compound	symmetry	functional	result
AlMn₄Ta	F4̄3m	r²SCAN	n(Ta 5d) per atom summed over filled states 4.2; occupied Ta 5d band centre relative to EF -2.47 eV; n(Mn 3d) per atom summed over filled states 5.9; occupied Mn 3d band centre relative to EF -2.34 eV; n(Al 3p) per atom summed over filled states 2.6; occupied Al 3p band centre relative to EF -3.66 eV
C₄H₁₆Br₃CeO₄	P1̄	HSE	calculated minimum direct band gap 4.67 eV
CrMn₂O₅	P2/c	r²SCAN+U	hole effective mass along a direction 2° from [101̄] 3.0 m₀; hole effective mass along a direction 22° from [101] 4.1 m₀; b-axis hole effective mass 8.1 m₀
Sn₃Pd₄MgBa₂	P4̄m2	r²SCAN	real part ε1 of the complex permittivity for 633 nm light -5.3; ε2 at 633 nm 11